Formula  Symmetry  Case  Method  Remark  Defect formation energy [eV]
PdGeTe  P213  neutral antisite Te on the Ge sublattice, 24-atom cell, from the pure elements  OFR2  doubtful: it includes the strain energy of another functional's geometry  -0.02
Ru4Al3B2  P4/mmm  neutral antisite Al on the B sublattice, 36-atom cell, from the pure elements  PBEsol  -  1.73